a mean-field microkinetic model on optB88-vdW//rev-vdW-DF2 (worse than guessing on published processes) run on thermal ALD of Ru on Ru(0001) from Ru(C6H6)(tmm), then HI, then H2, doses: 10 Pa for 2 s then 100 Pa for 10 s then 100 Pa for 10 s, with 5 s purges, tmm: trimethylenemethane (remark: this model missed its lab check; the model has no sink for the precursor's carbon, so any that stays limits growth; no growth of Ru, with solid C favoured; that may be false, as this functional puts deposition too far uphill; not yet steady) finished: net growth per cycle of ruthenium at a deposition temperature of 100 °C = 0.039 atoms/nm², net growth per cycle of ruthenium at a deposition temperature of 200 °C = 0.023 atoms/nm²